Compound	Space group	Case	Functional	Remark	Result
rhombohedral Mg2AuAl3	R-3m, No. 166	-	r2SCAN meta-GGA	doubtful	resistivity times mean free path, ρλ (along c) 12.07 10⁻¹⁶ Ω m²
tetragonal IrSn2	I4/mcm, No. 140	-	HSE12	-	density of states within about 0.2 eV of the Fermi level 0.211 states/eV per atom; energy relative to the Fm-3m structure 76.19 meV/atom
monoclinic Ag3PdNi	P2/m, No. 10	-	DFT-LDA	-	density of states within about 0.2 eV of the Fermi level 0.582 states/eV per atom; largest spin moment on one atom 0.002 μB
rhombohedral Mg4ZnSe5	R3m, No. 160	-	HSE06 hybrid DFT	-	computed smallest direct gap 2.978 eV
tetragonal LiHg2BSe4	I-4, No. 82	(001) biaxial strain, ε = -1.5%	DFT (PBEsol)	-	volume 22.3 Å³ per atom
RbK3AuICl2	Pm	-	r2SCAN meta-GGA	-	mean distance from Rb to its 6 nearest neighbours 3.401 Å; mean distance from K to its 6 nearest neighbours 3.323 Å
rhombohedral Hg2Cd3S4Se	R3m, No. 160	-	r²SCAN+D4	-	computed smallest direct gap 0.276 eV
tetragonal B5N2P2As	I-4m2, No. 119	-3% [001] uniaxial strain, lateral dimensions fixed	MACE-MPA-0 (machine-learned potential)	-	energy relative to the unstrained cell 8.294 meV/atom; uniaxial stress, positive in tension -9.409 GPa
Sr2IrGe	Amm2	-	PET-OMAD-S (machine-learned potential)	-	formation energy -0.45 eV per atom
rhombohedral Cd4SSeTe2	R3m, No. 160	(0001) biaxial strain, ε = +1%	PET-MAD-S 1.6 (machine-learned potential)	-	volume 31.3 Å³ per atom
orthorhombic NbMoS4	Amm2, No. 38	-	r²SCAN+D3(BJ)	-	formation energy -1.16 eV per atom
tetragonal LuBiV2O8	I-4m2, No. 119	-	DFT (PBEsol)	-	volume 13.5 Å³ per atom
Sr2Pd3	Immm	-	r2SCAN meta-GGA	-	volume 23.3 Å³ per atom
trigonal HgBe3Se3Te	P3m1, No. 156	-	M06-SX	-	computed band gap 0.00 eV
tetragonal MgWRu2	P4/mmm, No. 123	-	DFT (PBEsol)	-	bulk modulus 190 GPa
orthorhombic In3AlPAs3	Pmm2, No. 25	2 GPa	PET-OMat-S (machine-learned potential)	without LO-TO splitting	highest zone-center phonon frequency 380 cm⁻¹
tetragonal HfZrZn2	P4mm, No. 99	-	DFT-LDA	-	volume 16.8 Å³ per atom
monoclinic Rh10SnPb	C2/m, No. 12	+2% axial strain in the [100] direction	HSE06 hybrid DFT	-	density of states within about 0.4 eV of the Fermi level 0.792 states/eV per atom; energy relative to the unstrained cell 3.495 meV/atom; uniaxial stress, positive in tension 3.946 GPa
orthorhombic InAl2SbAs2	Immm, No. 71	-	PET-OMAD-S (machine-learned potential)	-	lowest optical phonon at the zone centre (negative if imaginary) -83.02 cm⁻¹
Cu2CdSnSeSTe2	Cm	-	DFT (PBEsol)	-	longitudinal speed of sound in a polycrystal 3.822 km/s; transverse speed of sound in a polycrystal 1.873 km/s; elastic Debye temperature 212.2 K
rhombohedral RaNiBr6	R-3m, No. 166	-	r2SCAN meta-GGA	-	density 5.292 g/cm³; mean distance to the nearest neighbour 2.536 Å; lattice constant a 9.989 Å; lattice constant c 8.324 Å; mean distance from the Ni site to its 6 nearest neighbours 2.412 Å
rhombohedral ThOHI	R-3m, No. 166	-	HSE06+D3(BJ)	without LO-TO splitting	highest zone-center phonon frequency 1294 cm⁻¹
monoclinic Si2Te3S	C2, No. 5	-	DFT (PBEsol)	-	mean electron effective mass 0.46 electron masses
L21 TiNi2In	-	-	r2SCAN meta-GGA	without LO-TO splitting	highest zone-center phonon frequency 226 cm⁻¹